Calculated properties

With HSE06, we obtain for tricalcium disilicate (Ca3Si2O7) (No. 14) a calculated smallest valence-to-conduction band separation at the same k-point of 6.22 eV.

Calculations on LaSc24In7S48 (No. 146) with r2SCANh yield a magnetization M of 0.00 μ_B/atom.